Computed values

HfZrCo2Pt2Zn2 (P-4m2); DFT (PBEsol); formation energy: -0.56 eV/atom
SrNiPdSi (P-3m1); HSE06 hybrid DFT; theoretical VBM–CBM gap: 0.00 eV
Zr3NbTi2Ge4 (Amm2), -0.8% biaxial strain parallel to (100); DFT (PBEsol); R(589 nm): 50.83 %; index of refraction n for 589 nm light: 3.500; Im(ñ) at 589 nm: 2.867; index of refraction n for 193 nm light: 2.107; Im(ñ) at 193 nm: 2.794
Sr2BiI (R-3m); mBJ; theoretical direct band gap: 1.898 eV
SnGe3Si6 (R3m); HSE06 hybrid DFT; theoretical VBM–CBM gap: 0.63 eV
Mg2Ru2O7 (Fd-3m); SevenNet-0 (machine-learned potential); bulk elastic modulus: 151 GPa
MnGa2SbO8 (Cmmm), 20 GPa; DFT (PBEsol); mean density of states in a window of roughly ±0.4 eV centred on E_F: 0.207 states/eV per atom; spin polarization near the Fermi level: 81.89 %; max. atomic spin moment m_s: 1.824 μB
Gd3FeIn (Pm-3m); r2SCAN meta-GGA (remark: doubtful); formation energy: 0.01 eV/atom
Pb3Si6C (Imm2); DFT (PBEsol); mean density of states in a window of roughly ±0.2 eV centred on E_F: 0.226 states/eV per atom
Ge3Si2C (P3m1), 6 GPa; WC; mean density of states in a window of roughly ±0.4 eV centred on E_F: 0.136 states/eV per atom
Y4N2STe2 (C2/m); r2SCAN meta-GGA; CBM effective mass: 0.63 m_0
BeHgZn3Se5 (C222), C2 order with 40% unlike pairs; r2SCAN meta-GGA; formation energy: -0.71 eV/atom